DFT results

Ag substituting for Al at the Σ5 (310)[001] symmetric tilt grain boundary in CsCl-type NiAl, substituting on the most compressed Al site, one solute atom per 0.78 nm²; r2SCAN (remark: not checked against measurements); segregation energy from a substitutional site in bulk NiAl (negative if bound): 0.27 eV